Calculated properties

## α-quartz GeO2, Al replacing Ge, charge 0, spin 1/2, about C1 symmetry, nucleus: Ge with 4 O at 1.71 to 1.75 Å, 3.48 Å from the atom with the most spin
r2SCAN on HSE06 geometries results
remark: HSE06, which gave the structure, may spread the hole too far; the isotropic part lacks core polarization
isotropic hyperfine coupling A_iso of the ⁷³Ge nucleus: 1.72 MHz
anisotropic ⁷³Ge hyperfine coupling constant b (A∥ = a + 2b): -0.06 MHz

## Ge, substitutional Au, at the measured lattice, charge 0, spin 1/2, about Cs symmetry, nucleus: Ge with 4 Ge at 2.45 Å, 4.0 Å from the atom with the most spin, mean of 2 alike
DD-PBE0 on HSE06 geometries results
remark: sensitive to the k-mesh; rough, as it's sensitive to the k-mesh; the isotropic part lacks core polarization
isotropic hyperfine coupling A_iso of the ⁷³Ge nucleus: -6.08 MHz
anisotropic ⁷³Ge hyperfine coupling constant b (A∥ = a + 2b): -2.04 MHz